Calculated properties

Calculations on CaRhO6Cl (P312) with rMGGAC yield a conduction-band effective mass of 2.68 m_e. Calculations on Na3TaSeS3 (Cm) with r²SCAN yield a conduction-band effective mass of 1.12 m_e. With PBEsol+SOC, we obtain for CsSnH (P21/m, no. 11) a conduction-band effective mass of 0.18 m_e. Calculations on Au3Al2RhS6 (C2/m, no. 12) with MGGAC yield a conduction-band effective mass of 0.44 m_e. With GGA-PBEsol, we obtain for CsGeSeS2 (P1) (remark: doubtful) a conduction-band effective mass of 0.69 m_e. Calculations on SrGaTaS5 (C2/c, no. 15) with r2SCAN+D3(BJ) yield a conduction-band effective mass of 0.22 m_e. With MVS, we obtain for Mg2AgAlTe4 (I-42m, no. 121) a conduction-band effective mass of 0.39 m_e. With GGA-PBEsol, we obtain for LiRhS2 (P-3m1) (remark: doubtful) a conduction-band effective mass of 0.60 m_e. With GGA-PBEsol, we obtain for Ga3AlNP3 (Pmm2) a conduction-band effective mass of 0.15 m_e. With r²SCAN, we obtain for ordered Sc0.875Al0.125N (P4/mmm, no. 123) a conduction-band effective mass of 0.24 m_e. Calculations on Cs2Rb2Au2AsP (Pm, no. 6) with LDA (remark: doubtful) yield a conduction-band effective mass of 0.38 m_e. Calculations on BeHg4Te5 (I-4, no. 82) with HSE yield a conduction-band effective mass of 0.05 m_e.